When Nb2PtAl3 (P63/mmc) is calculated with r2SCAN meta-GGA, the elastic stiffness constant C11 is 321 GPa, the elastic stiffness constant C12 is 85.2 GPa, the elastic stiffness constant C13 is 115 GPa, the elastic stiffness constant C33 is 349 GPa and the elastic stiffness constant C44 is 112 GPa.
We ran r²SCAN+rVV10 on Cs4Bi2CdCl12 (R-3m) and found that its elastic stiffness constant C11 is 30.9 GPa, its elastic stiffness constant C12 is 13.0 GPa, its elastic stiffness constant C13 is 13.6 GPa, its elastic stiffness constant C33 is 34.7 GPa, its elastic stiffness constant C44 is 9.3 GPa and its elastic stiffness constant C14 is -0.7 GPa.
We ran r2SCAN meta-GGA on LaMg2Ag4 (I4/mmm) and found that its elastic stiffness constant C11 is 114 GPa, its elastic stiffness constant C12 is 66.8 GPa, its elastic stiffness constant C13 is 37.5 GPa, its elastic stiffness constant C33 is 119 GPa, its elastic stiffness constant C44 is 20.0 GPa and its elastic stiffness constant C66 is 26.6 GPa.
We ran r²SCAN+U on ZnNiAlO4 (C2/c) and found that its elastic stiffness constant C44 is 115 GPa, its elastic stiffness constant C55 is 115 GPa, its elastic stiffness constant C66 is 126 GPa, its elastic stiffness constant C15 is -1.8 GPa, its elastic stiffness constant C25 is 14.7 GPa and its elastic stiffness constant C35 is -2.0 GPa.
We ran r²SCAN+U on ZnNi3B4O10 (P1) and found that its elastic stiffness constant C24 is 15.2 GPa, its elastic stiffness constant C25 is 10.9 GPa, its elastic stiffness constant C26 is -41.9 GPa, its elastic stiffness constant C34 is 26.7 GPa, its elastic stiffness constant C35 is 30.7 GPa and its elastic stiffness constant C36 is 5.6 GPa.
When Ag5O2(PO4)2 (P-1) is calculated with r2SCAN meta-GGA, the elastic stiffness constant C11 is 77.8 GPa, the elastic stiffness constant C12 is 64.5 GPa, the elastic stiffness constant C13 is 56.0 GPa, the elastic stiffness constant C22 is 130 GPa, the elastic stiffness constant C23 is 63.2 GPa and the elastic stiffness constant C33 is 116 GPa.
We ran r2SCAN meta-GGA on VPd9Au2 (P4/mmm) and found that its elastic stiffness constant C11 is 214 GPa, its elastic stiffness constant C12 is 166 GPa, its elastic stiffness constant C13 is 156 GPa, its elastic stiffness constant C33 is 211 GPa, its elastic stiffness constant C44 is 75.0 GPa and its elastic stiffness constant C66 is 88.2 GPa.
When La3FeGaS7 (P63) is calculated with r2SCAN meta-GGA, the elastic stiffness constant C11 is 100 GPa, the elastic stiffness constant C12 is 44.0 GPa, the elastic stiffness constant C13 is 47.6 GPa, the elastic stiffness constant C33 is 66.0 GPa and the elastic stiffness constant C44 is 33.4 GPa.
When Ba3Au2Si4 (C2/m) is calculated with r2SCAN meta-GGA, the elastic stiffness constant C44 is 33.9 GPa, the elastic stiffness constant C55 is 38.7 GPa, the elastic stiffness constant C66 is 34.7 GPa, the elastic stiffness constant C15 is -4.1 GPa, the elastic stiffness constant C25 is -7.7 GPa and the elastic stiffness constant C35 is -9.6 GPa.
We ran r²SCAN+rVV10 on ordered Cs0.5K0.5CdSb (P-3m1) and found that its elastic stiffness constant C11 is 74.3 GPa, its elastic stiffness constant C12 is 26.2 GPa, its elastic stiffness constant C13 is 9.9 GPa, its elastic stiffness constant C33 is 24.1 GPa, its elastic stiffness constant C44 is 12.9 GPa and its elastic stiffness constant C14 is 2.4 GPa.
When AgSn4Te5 (I4/mmm) is calculated with r²SCAN+rVV10, the elastic stiffness constant C11 is 80.9 GPa, the elastic stiffness constant C12 is 51.0 GPa, the elastic stiffness constant C13 is 19.2 GPa, the elastic stiffness constant C33 is 104 GPa, the elastic stiffness constant C44 is 11.6 GPa and the elastic stiffness constant C66 is 50.7 GPa.
We ran r²SCAN+rVV10 on Au2(SeO3)2(SeO4) (Cmc21) and found that its elastic stiffness constant C11 is 72.6 GPa, its elastic stiffness constant C12 is -2.7 GPa, its elastic stiffness constant C13 is 22.7 GPa, its elastic stiffness constant C22 is 255 GPa, its elastic stiffness constant C23 is 20.8 GPa and its elastic stiffness constant C33 is 44.8 GPa.
When BaBi3 (C2/m) is calculated with r²SCAN+rVV10, the elastic stiffness constant C11 is 47.3 GPa, the elastic stiffness constant C12 is 24.0 GPa, the elastic stiffness constant C13 is 19.7 GPa, the elastic stiffness constant C22 is 54.4 GPa, the elastic stiffness constant C23 is 14.8 GPa and the elastic stiffness constant C33 is 58.5 GPa.
We ran r2SCAN meta-GGA on ScTaNb4 (P-1) and found that its elastic stiffness constant C45 is 2.3 GPa, its elastic stiffness constant C46 is -0.8 GPa and its elastic stiffness constant C56 is -9.6 GPa.
When NaSrBO3 (P21/c) is calculated with r2SCAN meta-GGA, the elastic stiffness constant C11 is 169 GPa, the elastic stiffness constant C12 is 60.3 GPa, the elastic stiffness constant C13 is 45.3 GPa, the elastic stiffness constant C22 is 146 GPa, the elastic stiffness constant C23 is 45.4 GPa and the elastic stiffness constant C33 is 120 GPa.
When Sc2CoNiAl (Imm2) is calculated with r2SCAN meta-GGA, the elastic stiffness constant C11 is 198 GPa, the elastic stiffness constant C12 is 98.8 GPa, the elastic stiffness constant C13 is 85.5 GPa, the elastic stiffness constant C22 is 169 GPa, the elastic stiffness constant C23 is 63.6 GPa and the elastic stiffness constant C33 is 233 GPa.